DFT results

[HISS] Ag4PdCa5 in P4/mmm, No. 123: DOS near EF (about ±0.2 eV) = 0.496 states/eV per atom
[HSE12] Ga4N3P, (11-20) thin film, about 8 Å thick (on the ordered crystal's own axes), with As for the outermost P: calculated energy gap = 1.53 eV